fluorinated α-Al2O3(0001), with 15.3 F per nm², reaction Al* + F* + iPrOH(g) → Al(OiPr)* + HF(g) at a top Al atom (originally bonded to 3 O and 3 F), 1.37 nm² cell | r²SCAN+rVV10 (remark: not checked against measurements) | ΔE of ligand uptake 0.27 eV
a-HfO2 surface, no adsorbates, reaction Hf(CF3COO)2* + CF3COOH(g) → Hf(CF3COO)3* + H* (on O) at a top Hf atom (originally bonded to 5 O), 1.19 nm^2 surface supercell | HSE06-D3(BJ)//r²SCAN+rVV10 (remark: not checked against measurements; a state may be metastable; one patch of a glass that a learned potential made) | ΔE of ligand uptake -1.01 eV